compound; functional; interfacial energy [J m⁻²]
HfSi2–Si(111) interface, with segregated Au; r2SCAN meta-GGA; 1.13
Sr5Si3–Si(110) interface, with segregated B; r2SCAN meta-GGA; 0.50
NbPt2–α-Ga2O3(0001) interface; r2SCAN meta-GGA; 1.65
BeAu–AlN(0001) interface; r2SCAN meta-GGA; 0.86
MgIn–6H-SiC(0001) interface; r2SCAN meta-GGA; 1.40
GdSi on Si(001), with segregated Ag; r2SCAN meta-GGA; 0.78
Y3Si5 on AlSb(001); r2SCAN meta-GGA; 0.38
RuO2–SiGe(110) interface; r2SCAN meta-GGA; -4.03